First-principles data

Compound & Symmetry & Theory & Remark & Formation enthalpy [eV/atom] & observed \\
\hline
tetragonal NaZn$_{2}$Ga$_{2}$ & I4/mmm & PET-OMat-S (machine-learned potential) & - & -0.1 & - \\
ScInV2O8 & P-3m1 & PBE+U & - & -2.6 & - \\
orthorhombic Ti$_{3}$MoN$_{2}$ & Imm2 & GGA-PBE & - & -1.1 & - \\
monoclinic InGaAlP$_{3}$ & Cm & PBEsol+D3(BJ) & doubtful: it includes the strain energy of another functional's geometry & -0.3 & - \\
trigonal ZrSn$_{3}$S$_{3}$Se$_{5}$ & P3m1 & r2SCAN+rVV10 & doubtful: it includes the strain energy of another functional's geometry & -0.8 & - \\
orthorhombic PtNi$_{3}$Ge$_{4}$ & Cmmm & GGA-PBE & doubtful: it includes the strain energy of another functional's geometry & 0.0 & - \\
cubic Cd$_{3}$GaN & Pm$\bar{3}$m & LDA & doubtful: it includes the strain energy of another functional's geometry & 0.5 & - \\
rhombohedral LiCu$_{3}$O$_{2}$ & R$\bar{3}$m & PBE+D3(BJ) & doubtful: it includes the strain energy of another functional's geometry & -0.7 & - \\
hexagonal CuS & P6$_{3}$mc & LDA & - & -0.3 & CuS (P63/mmc): formation enthalpy = -53.1 kJ/mol (298 K) \\
tetragonal ZrCrN$_{2}$ & P4/mmm & GGA-PBE & - & -1.1 & - \\
orthorhombic MnFePtPd & Pmmm & MACE-MPA-0 (machine-learned potential) & not the ground state & -0.2 & - \\
orthorhombic PrLaNi$_{2}$Ge$_{4}$ & Immm & GGA-PBE & - & -0.7 & - \\